Computed values

Crystal & Space group & Case & Functional & Remark & Result \\
\hline
zinc-blende gallium phosphide & F-43m & P-site vacancy neighboring substitutional Mg on the Ga site, charge state 0 & r2SCAN & the vacancy's electrons may be shared out unevenly & Bader charge of P (mean over 2 atoms 4.6 Å from the defect's centre) -0.79 e; Bader charge of P (one atom 4.7 Å from the defect's centre) -0.79 e \\
initially bare cubic TaN(100), then modified (N replaced by 3 F: 5.2 per nm²) & - & recoil ejection of F from the surface, kick along the outward normal to the F atom, which has 2 F-Ta bonds to the surface and is outermost, 0.77 nm² cell at 0 K & RPBE on r²SCAN geometries & not checked against measurements & frozen-atom removal energy (to take neutral F far away with every atom frozen) 5.54 eV \\
V2AlC & P63/mmc & Re migration by the interstitial mechanism & optB86b-vdW on r²SCAN geometries & not checked against measurements & migration barrier (within the (001) plane) 0.69 eV; upper bound on the migration barrier (in all three dimensions) 4.82 eV; solution energy at the highest saddle (against bulk Re) 4.67 eV \\
Si0.5Ge0.5 biaxially strained to match the underlying Si(001) substrate & - & Ge atom (bonded to 3 Si at 2.41 to 2.43 Å; 2.1 Å from the defect's centre; 1.9 Å into the Si0.5Ge0.5 from the interface) at a Si vacancy (charge -2; 0.7 Å into the Si0.5Ge0.5 from the interface) in a stack & HSE06 ΔSCF & atoms' shifts narrowly missed their lab check; one small model of the interface & core-level Ge 2p binding-energy shift (relative to the mean line inside the Si0.5Ge0.5 without the defect) -1.29 eV \\
SiH3N(CH3)2 adsorbed on Ru/Si-terminated CsCl-type RuSi(110) precovered with 3.1 PF3 per nm² & - & surface cell area 0.97 nm² & rev-vdW-DF2 & - & net Bader charge on the adsorbate 0.16 e; work function change on adsorption -0.55 eV; highest harmonic wavenumber of the adsorbate 3037 cm-1 \\
amorphous In-Zn-O with In:Zn = 1:5 & - & O atom (bonded to 1 In and 2 Zn; to 1 In and 3 Zn without the defect; 1.60 Å from the defect) at interstitial H (charge -1; as a hydroxyl; nearest metals Zn at 2.4 Å, Zn at 2.5 Å, Zn at 2.7 Å, Zn at 2.8 Å and Zn at 2.8 Å) & r2SCAN & not checked against measurements; a learned potential made the glass; it may ionize in a larger cell; metals trap two of the electrons, and in HSE06 such forms are almost never as stable as charge +1; without the cell's charged background, about 0.2 eV higher per unit of positive charge; with the core hole its sign may differ & initial-state O 1s binding-energy shift (relative to its element's mean in the defect-free film) -0.48 eV; initial-state O 1s binding-energy shift (relative to the same atom without the defect) -0.57 eV \\
amorphous In-Ga-O with In:Ga = 1:5 & - & Ga atom (bonded to 4 O; 3.45 Å from the defect) at an O vacancy holding one H (charge -1; as H on metal; the missing O was bonded to 3 Ga; nearest metals Ga at 1.8 Å, Ga at 1.8 Å, Ga at 2.6 Å, Ga at 3.4 Å and Ga at 3.5 Å) & LAK on r²SCAN geometries & such values missed their lab check; a learned potential made the glass; metals trap two of the electrons, and in HSE06 such forms are almost never as stable as charge +1; includes a lasting rearrangement of the glass & quadrupole coupling C_Q of ⁷¹Ga 28.8 MHz \\
amorphous In-Ga-Zn-O (In:Ga:Zn = 3:2:1) & - & O atom (bonded to 3 In at 2.02 to 2.10 Å), defect-free quenched configuration #7 & r2SCAN & such values missed their lab check; a learned potential made the glass & quadrupole coupling C_Q of ¹⁷O 5.36 MHz; field-gradient asymmetry η 0.51 \\